Calculated properties

rutile TiO2 with 2 Ga for Ti and 1 Mo for Ti in 16 formula units, lowest arrangement found, stress-free, space group Cm, the ideal rutile cell's axes a ≤ b by PBEsol on r²SCAN+rVV10 geometries (remark: not checked against measurements) → average a-axis dynamical effective charge of molybdenum 8.17 e, average Born effective charge of Mo along the b axis 8.17 e, mean cc component of the Born effective charge tensor of Mo 8.47 e, average a-axis dynamical effective charge of oxygen -2.92 e, average Born effective charge of O along the b axis -2.92 e, mean cc component of the Born effective charge tensor of O -3.53 e